## Y₈C₂Bi₃Sb (Amm2, No. 38)
r2SCAN+SOC results
remark: doubtful: it includes the strain energy of another functional's geometry
formation energy referenced to the I4/mmm phases of Y₄CSb₂ and Y₄CBi₂: 0.928 meV atom⁻¹

## Y8C2BiSb3 (Amm2)
HSEsol+SOC results
remark: doubtful: it includes the strain energy of another functional's geometry
formation energy referenced to the I4/mmm phases of Y₄CSb₂ and Y₄CBi₂: 0.436 meV atom⁻¹